Simulation summary

Formula & Symmetry & Theory & Remark & Calculated bandgap energy [eV] & experiment \\
\hline
RbNb4Cl11 & Pmma & r²SCAN & - & 0.65 & - \\
PrCuPb & P6_3/mmc & HSE06 & 4f levels left out & 0.00 & - \\
C34H32N2O4 & P-1 & HSE06 & - & 2.54 & - \\
Sr2MgP2 & Ibam & HSE06 & - & 1.97 & - \\
CaMg2NpO6 & R3 & r2SCAN+U & - & 2.91 & - \\
hafnium ditelluride & P6_3mc & r2SCAN+rVV10 & - & 0.00 & - \\
KAsIF3 & P-1 & HSE06 & - & 4.55 & - \\
iron monosilicide & P2_1/c & r²SCAN & - & 0.00 & FeSi (B20 (ε), P213): band gap 0.05 eV \\
Gd3IO8 & Cmcm & HSE06 & - & 4.08 & - \\
MgRu4Sn3 & I4/mmm & HSE06 & - & 0.00 & - \\
Ag5PTe2Se4 & Amm2 & HSE06 & - & 0.00 & - \\
Rb2AgBrCl3 & Amm2 & HSE06 & - & 1.53 & - \\
CsLi2LaI6 & R-3 & HSE06 & - & 4.34 & - \\
MoCr2Pt8 & C2/m & r²SCAN & - & 0.00 & - \\
LaY2RhAl3Si2 & Amm2 & r²SCAN & - & 0.00 & - \\
K2CrBr6 & Fm-3m & HSE06 & - & 0.00 & - \\
YHBrCl & R3m & HSE06 & - & 4.99 & - \\
Tl3Al2F9 & R-3c & r²SCAN & - & 5.49 & - \\
C18H17N3O2 & P-1 & HSE06 & - & 3.21 & - \\
Na2Zn(SeO4)2·2H2O & P-1 & HSE06 & - & 5.45 & - \\
ordered Sr2MgW0.4Mo0.6O6 & C2/m & r²SCAN & - & 2.59 & - \\
Ge2Ta2O7 & Cmc2_1 & HSE06 & - & 2.97 & - \\
PdTiO4 & Cmmm & HSE06 & - & 1.26 & - \\
TaPdSe5 & Cmcm & r2SCAN+rVV10 & - & 0.00 & - \\